- GaAlAs2 (P-4m2) with C on 1.56% of the As sites (3.4×10²⁰ cm⁻³), ordered alloy, periodic array of neutral dopants, at the undoped r2SCAN lattice, no spin-orbit coupling: DFT (r2SCAN) (remark: not checked against measurements) energy of the conduction valley at Γ relative to the band edge (undoped host) 0.074 eV, change on doping in the energy of the conduction valley at Γ relative to the band edge -0.042 eV, energy of the conduction valley at 0.94 of the way from Γ to M relative to the band edge (undoped host) 0.304 eV, change on doping in the energy of the conduction valley at 0.94 of the way from Γ to M relative to the band edge 0.015 eV
- GaAlAs2 (P-4m2) doped with silicon to 3.4×10²⁰ cm⁻³ (3.12% of the aluminum sites), ordered alloy, neutral dopants in a periodic supercell, undoped r2SCAN lattice parameters, without SOC: TASK on r²SCAN geometries (remark: not checked against measurements) energy of the conduction valley at Γ relative to the band edge (undoped host) 0.161 eV, change on doping in the energy of the conduction valley at Γ relative to the band edge -0.017 eV, energy of the conduction valley at 0.94 of the way from Γ to M relative to the band edge (undoped host) 0.354 eV, change on doping in the energy of the conduction valley at 0.94 of the way from Γ to M relative to the band edge -0.020 eV